We ran DFT (r2SCAN) on MgCr4VS8 (space group P2/m) and found that its D_calc is 3.69 g/cc and its cohesive energy (E_coh) is 4.32 eV/atom.